Formula  Space group  Case  Method  Remark  Result
hydroxylated α-Al2O3(0001), with 15.3 bridging OH per nm²  -  band of the umbrella of CH3 bonded to N (2 modes per cell) at the reacting site after the step O-H* + SiMe2(NMe2)2 → O-SiMe2(NMe2)* + HNMe2, 1.4 nm² cell  PBEsol  not checked against measurements; the product may have lower forms  infrared band strength per cell for out-of-plane polarisation 0.3 km/mol
uncovered (110) face of tungsten  -  adsorbed atomic N, 0.88 nm⁻² coverage  r2SCAN on r2SCAN+rVV10 geometries  -  Φ (with adsorbate) 4.92 eV
dissociative electron ionisation of an isolated AsO(OH)2 molecule into AsO(OH)⁺, neutral OH and 2 outgoing electrons  -  -  B2GP-PLYP-D3(BJ)//ωB97X-D3(BJ)  not checked against measurements  thermodynamic threshold energy at 0 K 12.04 eV
a-SiC:H (42 at.% H, Si40C44H60)  -  reaction Si-C + H2O → Si-OH + H-C of one molecule with one Si-C bond, at one 1.86 Å bond picked as typical, with the attacked Si bonded to 1 H and 3 C, and the leaving C to 4 Si at angles of 95°, 104° and 109° to the bond, with the molecule beside it, before it reacts  r2SCAN+rVV10  the glass is a bond-switching model  distance of the departing carbon atom from the attacked silicon atom 1.86 Å; Si···O separation of the attacked centre and the guest molecule's O 4.43 Å; separation between the incoming molecule's O and the transferred H 0.97 Å; distance d(C–H) between the leaving and transferred atoms 3.89 Å
amorphous InGaZnO4 (cooled at 3 K/ps)  -  O atom (bonded to 2 In and 2 Zn; 3.65 Å from the defect) at interstitial H (charge +1; as a hydroxyl; nearest metals Zn at 2.5 Å, In at 2.6 Å, Ga at 2.9 Å, Zn at 2.9 Å and Zn at 3.1 Å)  HSE06 on r2SCAN geometries  such values missed their lab check; a learned potential made the glass; includes a lasting rearrangement of the glass; the sign means little, as η is near 1  ¹⁷O QCC (C_Q) -2.57 MHz
nickel monoaluminide (NiAl)  Pm-3m, cubic  Ag diffusing by the vacancy mechanism, replacing aluminum, paired with a vacancy on the Al sublattice, rich limits from elemental solids or vacancy formation energy falling to zero, secondary compounds ignored  optB86b-vdW on r2SCAN geometries  the same calculation in r2SCAN missed its lab check; diffusion in real samples may be far faster  activation energy of diffusion with equilibrium vacancies, Ni-rich 2.73 eV; activation energy of diffusion with equilibrium vacancies, Al-rich 3.79 eV
gas-phase dissociative electron attachment e⁻ + GeH3(OSiMe3) → GeH3⁻ + OSiMe3  -  -  PBE0-D3(BJ)//ωB97X-D3(BJ)  not checked against measurements  thermodynamic threshold energy at 0 K 2.67 eV
tetragonal (P42/nmc) HfO2 with Ba on 3.12% of the cation sites and compensating vacancies on 1.56% of the O sites  -  clamped to the polar phase's (111) plane at -2% biaxial strain, in its own lowest orientation, one quasi-random Hf31BaO63 cell  r²SCAN  the same calculation in r2SCAN+rVV10 missed its lab check; the tetragonal cell is distorted, and is tetragonal only on average  ΔE vs. polar Pca21 film 34.6 meV per formula unit
thermal ALD of Mo3Si on Si-terminated Mo3Si(110) from Mo((CH3)3CN)2(N(CH3)2)2, then SiH3CH3  -  doses: 10 Pa for 2 s then 100 Pa for 10 s, with 5 s purges  a mean-field microkinetic model on rev-vdW-DF2 (worse than guessing on published processes)  this model missed its lab check; growth from the precursor alone may be false; the model has no sink for the precursor's carbon, so any that stays limits growth; saturation is unsure, as dense layers rebuild the surface; no growth of Mo3Si, with solid SiC favoured; that may be false, as this functional puts deposition too far uphill; the precursor alone deposits more if its residues can form a compound; not yet steady  net Mo loading per cycle at T = 300 °C 0.0090 atoms/nm²; net Si loading per cycle at T = 300 °C 0.018 atoms/nm²
Ge(O)H2 → Ge(O)H + H (gas phase)  -  -  ωB97M-V//ωB97X-D3(BJ)  not checked against measurements  energy required to break the bond at T = 0 K 2.87 eV
bare NiSi(010), in the setting Pnma, whose b is the shortest axis  -  C atom (bonded to O and 2 C, and to Si of the surface) of intact adsorbed hexafluoroacetylacetone (enol), coverage 0.89 per nm²  RPBE ΔSCF on r2SCAN+rVV10 geometries  its lab check passed, but had no case like this; the thin slab distorts; the surface is metastable, as it has a lower form  BE(C 1s) relative to the Fermi edge with single-line experimental calibration 286.44 eV
HfSiO4  I41/amd  P on Si's site next to interstitial H, in its lowest form at each charge  HSE06  the pair may not be bound; not checked against measurements  lowest principal value of the force dipole tensor at defect charge q = +2, Fermi level at the top of the valence band (positive when it dilates the crystal) -1.5 eV; middle principal elastic dipole moment at charge +2, Fermi level at VBM (sign convention: positive expands the crystal) -0.2 eV; largest principal value of the elastic dipole tensor in charge state +2 with the Fermi level at the VBM (positive for lattice expansion) 5.7 eV
antiparallel bilayer of SnSe2 on ZrSe2 with its upper layer shifted 5/12 of the cell's long diagonal from AbC CbA stacking  -  sites lettered from the bottom, anions in capitals, strained to a common lattice, AbC AcB is at 1/3  r2SCAN+rVV10  not checked against measurements  total energy relative to the AbC AcB stacking 10.64 meV per unit cell; interlayer distance between facing atomic planes 3.179 Å; change in electrostatic potential from the bottom vacuum to the top vacuum 56.9 mV
gas-phase dissociative electron attachment e⁻ + MoO2(Me-amd) → MoO2 + Me-amd⁻  -  Me-amd: N,N'-dimethylacetamidinato  r2SCAN-D4//ωB97X-D3(BJ)  not checked against measurements  thermodynamic threshold energy at 0 K 3.32 eV
TiN(111), with a full layer of O in the places of the next N, and H on one O in three, carrying the product of O-H* + MoO2Cl2 → O-MoO2Cl* + HCl  -  reaction MoO2Cl* + H2 → MoHOCl(OH)*, 0.93 nm² cell  RPBE//r2SCAN+rVV10  not checked against measurements; a structure isn't fully relaxed; the reference surface relaxed to a lower form; the surface rearranged as it relaxed  energy of the transition state with respect to the separated reactants 1.25 eV; adsorbed-product state energy with respect to the isolated reactants 0.22 eV
H transfer from adsorbed CH3CH2OH to adsorbed acac, giving Hacac* + CH3CH2O*, on Co(0001)  -  Hacac: acetylacetone (enol), acac: acetylacetonate  optB88-vdW//rev-vdW-DF2  the same calculation in rev-vdW-DF2 missed its lab check  activation energy relative to the separately adsorbed reactants 0.23 eV
Ag adatom on a free-standing 1H-WS2 monolayer with two neighbouring V_S2 column vacancies, top and bottom S missing in each  -  -  HSE06+rVV10 on r2SCAN+rVV10 geometries  the same calculation in r2SCAN+rVV10 missed its lab check  adsorption energy at the most stable site, relative to the isolated atom (positive = bound) 2.74 eV; transition-state energy relative to the isolated atom, for passage through the sheet 0.72 eV; ΔE_min (ref. adatom on pristine sheet) -2.18 eV; transition-state energy for passing through the sheet, relative to an adatom on the pristine sheet 1.29 eV
reaction 2 NH2* → NH3* + NH* on N-terminated ε-TaN(10-11)  -  -  r2SCAN+rVV10//rev-vdW-DF2  not checked against measurements  ΔE of reaction with adsorbates at infinite separation 0.64 eV
Pca2_1 Hf0.5Zr0.5O2(001) ferroelectric capacitor with Si-terminated CoSi2(001) electrodes under short-circuit boundary conditions  -  8 cation planes thick, ordered alloy, fluorite-type CoSi2 strained to fit the film, abrupt single-domain model, polarization counted from cubic fluorite, with 1 O removed for each outermost cation at its top interface, polarized toward the top interface  TASK on r2SCAN+rVV10 geometries  not checked against measurements; the electrode is strained by up to 5.1%  out-of-plane internal field E_int in the film (positive if parallel to the polarization) -6.9 MV/cm
clean (110) facet of Mo  -  reaction HfCl4 → HfCl4* (between the inhibitors) at a full inhibitor layer of (dimethylamino)trimethylsilane (bound by SiMe3(NMe2) → SiC5H14N* + ½ H2; 2.0 per nm²), cell footprint 1.54 nm²  r2SCAN+rVV10  not checked against measurements; the inhibitors move aside, over an unknown barrier  adsorbed-product state energy with respect to the isolated reactants -1.84 eV
amorphous 1:4:1 indium-gallium-zinc oxide  -  Ga atom (neighbours O at 1.78, 1.81 and 1.87 Å; nearest metal Ga at 2.90 Å; 1.55 Å from the defect) at an O vacancy (charge +1; the missing O was bonded to 1 In and 2 Ga; nearest metals Ga at 1.5 Å, Ga at 1.8 Å, In at 2.2 Å, Ga at 3.4 Å and In at 3.4 Å)  LAK on r2SCAN geometries  a learned potential made the glass; this form is never the stable one in HSE06  s-orbital spin population in the atom's PAW sphere 0.041 electrons; spin-up minus spin-down p occupancy of the atom's PAW sphere 0.070 electrons; spin-up minus spin-down d occupation in the atom's PAW sphere 0.018 electrons
As substituting for Si at the Σ5 (310)[001] symmetric tilt grain boundary in diamond-cubic Si  -  charge +1, one solute atom per 0.94 nm²  r²SCAN  not checked against measurements; no finite-size charge correction  segregation energy at the preferred site with respect to the substitutional position in bulk Si (negative = exothermic) -0.14 eV
O vacancy with added F near the amorphous Al2O3/amorphous InGaZnO4 interface  -  in the amorphous Al2O3, 2.0 Å away from interface 2  HSE06  one site in one model; a lower structure may be missing; not checked against measurements  E_bind (> 0 if bound) relative to interstitial F 4.2 Å into amorphous Al2O3, EF at VBM (a-InGaZnO4) 1.59 eV; Eb(F) referenced to F interstitial 4.2 Å inside a-Al2O3, bound > 0, EF = midgap of a-InGaZnO4 1.59 eV; Eb (positive if bound) vs. interstitial F 4.2 Å into amorphous Al2O3, EF at the conduction band minimum of amorphous InGaZnO4 1.59 eV
the reaction CH2CHCHCH2* + O* → CH2CHCHCH* + OH* on Ru(10-11)  -  -  RPBE//rev-vdW-DF2  not checked against measurements  ΔE of reaction with adsorbates at infinite separation 0.32 eV
HfO2 with the monoclinic P21/c structure and dual cation substitution by Gd (6.25%) and Nb (6.25%)  -  unstressed, disorder represented by a single Hf28Gd2Nb2O64 quasirandom cell  HSE06 on r2SCAN+rVV10 geometries  not checked against measurements  total energy relative to the ferroelectric orthorhombic phase (Pca21) -57.7 meV per formula unit
surface decomposition of CH2NH2* to CH2NH* + H* on the Al termination of Al3Ti(110)  -  -  harmonic transition-state theory on rev-vdW-DF2  this method missed its lab check on barriers  decadic logarithm of the forward rate coefficient in s⁻¹ at 200 °C 4.0; decadic logarithm of the forward rate coefficient in s⁻¹ at 300 °C 5.5; decadic logarithm of the forward rate coefficient in s⁻¹ at 400 °C 6.6; log₁₀(k_−1/s⁻¹), reverse step, per site with θ = 1 for each reacting adsorbate, T = 300 °C 5.9
a single Co adatom on bare MgO(100)  -  unreacted with the surface  r2SCAN+rVV10  this method missed its lab check  adatom binding energy Eb, free-atom reference (positive = bound) 1.60 eV
unsupported (001) thin film of β-phase (C2/m) Ga2O3 with a thickness of 6 cation layers  -  indexed on a 12.2 × 3.0 × 5.8 Å cell, 2×1 cell, with 1 × (O added as a peroxide) on each face per 37 Å² cell  one-shot HSE06 on r2SCAN+rVV10 orbitals and geometries  not checked against measurements; the k-mesh can miss a band edge  average bulk-based EA of the two surfaces 4.63 eV
HF adsorbed on hydroxylated bixbyite In2O3(111), with 3.4 bridging OH per nm²  -  coverage 0.56 per nm², reacted: split into F (on In) and H (on O), 1 F-H bond opened  ωB97M-V//r2SCAN+rVV10  not checked against measurements; other products may be lower  reaction energy for chemisorption from the gas, with reaction at the surface (negative = exothermic) -1.54 eV
cleavage of SiH3SiH2* into SiH3* and SiH2* on MnP-type RhSi(011) terminated by Si (axis convention b < a < c)  -  -  rev-vdW-DF2  the saddle has no imaginary mode on a rigid slab; the saddle is mainly another motion than the bond's breaking  breaking Si–Si bond length in the transition state 2.93 Å; net charge on the adsorbate at the saddle point (Bader partitioning) 0.27 e; zero-point energy contribution to the forward activation barrier -0.04 eV
zinc-blende InP  F-43m  Ge on P's site, charge -1, atom: In with 1 Ge at 2.55 Å and 3 P at 2.58 Å, 2.5 Å from the defect  r2SCAN ΔSCF  such values missed their lab check, which had only other elements; one k-point can split like atoms by about 0.3 eV  binding-energy shift of the In 3d photoemission peak from its position in the defect-free material -0.61 eV; In 3d BE shift due to initial-state effects, relative to the perfect lattice -0.55 eV; screening contribution to the In 3d binding-energy shift with respect to the pristine crystal -0.06 eV
hafnium zirconate (HfZrO4)  Pc, monoclinic  Pt dopant on a Hf site, net magnetization 1 μB (q = -1), 0 μB (q = -2), metastable geometry for q = -2  HSE06  such values missed their lab check  ΔE_rel at q = -1, initial geometry q = -2 1.39 eV; ΔE_rel at q = -2, initial geometry q = -1 1.48 eV